{"formula": "NaBH8O7", "sg": "P-1", "case": "under biaxial strain of -2% in the (001) plane", "xc": "MACE-MPA-0+D3(BJ) (machine-learned potential)", "strain energy Es [meV atom⁻¹]": 1.107, "mean in-plane stress σ∥ (positive = tensile) [GPa]": -1.034}
{"formula": "beta-tridymite SiO2", "sg": "P63/mmc", "case": "-3% biaxial strain in the (11-20) plane", "xc": "PBE+D3(BJ)", "strain energy Es [meV atom⁻¹]": 20.10, "mean in-plane stress σ∥ (positive = tensile) [GPa]": -6.090}
{"formula": "orthorhombic sodium hydroxide", "case": "-1.5% uniaxial strain parallel to [100]", "xc": "GGA-PBE", "strain energy Es [meV atom⁻¹]": 0.577, "uniaxial normal stress (compression negative) [GPa]": -1.124}
{"formula": "Cd2SSe", "sg": "Pm", "case": "-1% uniaxial strain parallel to [100]", "xc": "Stillinger-Weber (force field)", "strain energy Es [meV atom⁻¹]": 0.747, "uniaxial normal stress (compression negative) [GPa]": -0.917}
{"formula": "W4GeSi7", "sg": "Pm", "case": "under biaxial strain of +1.6% in the (001) plane, other dimensions fixed", "xc": "MACE-MPA-0 (machine-learned potential)", "strain energy Es [meV atom⁻¹]": 15.01, "mean in-plane stress σ∥ (positive = tensile) [GPa]": 10.44}
{"formula": "ZrPtS4", "sg": "P2/m", "case": "+3% uniaxial strain along [010]", "xc": "WC", "remark": "doubtful: it includes the strain energy of another functional's geometry", "strain energy Es [meV atom⁻¹]": 8.582}
{"formula": "thallium hexafluorosilicate (Tl2SiF6)", "sg": "Fm-3m", "case": "under biaxial strain of -3% in the (111) plane", "xc": "rev-vdW-DF2", "strain energy Es [meV atom⁻¹]": 3.665, "mean in-plane stress σ∥ (positive = tensile) [GPa]": -1.093}
{"formula": "Pt7NiGe2Si6", "sg": "Pm", "case": "-1.6% uniaxial strain along [100]", "xc": "SevenNet-0 (machine-learned potential)", "strain energy Es [meV atom⁻¹]": 1.078, "uniaxial normal stress (compression negative) [GPa]": -1.411}